Calculated properties

crystal	symmetry	system	theory	remark	result
monoclinic ordered Ga₁.₅Al₀.₅O₃	Cm, No. 8	Zn_Ga (site 2 of 3), dopant: Zn, 16.7%	PBE	-	net spin moment of the cell 1 μB; largest spin moment on one atom 0.098 μB
(112̄0)-oriented rhombohedral PbSnSTe surface	R3m, No. 160	film thickness 4.3 Å	PET-MAD-S 1.6 (machine-learned potential)	-	surface energy 0.2 J/m²
triclinic ordered K₂Zn₀.₅Cd₁.₅O₃	P1, No. 1	-	PBE+D3(BJ)	-	volume 18 Å³ per atom
(110)-oriented cubic Rb₂KScH₆ surface	Fm3̄m, No. 225	film thickness 6.5 Å	PBEsol	-	ionization potential 4.4 eV
orthorhombic Mo₂RuIrO₈	Cmmm, No. 65	v_Mo×, 24-atom supercell	PBE	doubtful: the average over energy may be far from the value at the Fermi level itself, and can even change the other way	density of states within about 0.4 eV of the Fermi level 0.525 states/eV per atom
SiGe	R-3m	(10-10) surface, 3.4 Å film, hydrogen-capped	r²SCAN	doubtful: it includes the strain energy of another functional's geometry	surface energy relative to the bulk and H2 molecules 0.327 J/m²
(110)-oriented tetragonal ordered Sc₀.₆In₀.₄N surface	I4/mmm, No. 139	film thickness 6.9 Å	PBE	-	calculated band gap 0.7 eV
Bi2Te2Se	-	neutral Te-on-Se antisite in a sheet, under -1% of biaxial strain in its plane, 35-atom cell	PBEsol	-	ionization potential 5.3 eV